Computed values

Formula  Space group  System  Method  Remark  Calculated energy gap [eV]
Ti4GaSn intermetallic  P-6m2  (11-20) in-plane biaxial strain of -4.5%  r2SCAN  -  0.00
AuCuAl2Se4  I-4  -  CAM-B3LYP  -  4.44
aluminum germanide Al5Ge  Cmmm  -  r2SCAN  -  0.00
Mg3RhGa2 intermetallic  Immm  +1% uniaxial deformation along [100]  HSE06  doubtful: it relaxed to a cell whose proportions differ from the given one's by over 8%  0.00
potassium calcium yttrium fluoride KCaYF6  P-6  -  mBEEF  -  8.24
Sr3CaAu4P4  C2/m  -  HSE06  -  0.00
MgZnSSe  P4/mmm  -  HSE06  -  0.00
Mg4Al3GaAs4O4  P1  -  HSE06  -  1.98
magnesium cadmium mercury telluride MgCd2HgTe4  P-42m  under 1 GPa  HISS  -  1.86
CdGa2Se2Te2  C2  in the MgGa2Se2Te2 lattice  HSE06  -  1.94
Ta2TiSi2C5  P3m1  -  PBEsol  -  0.00
HfTaCd  P4/nmm  on the lattice of HfTaAg  LDA (VWN)  -  0.00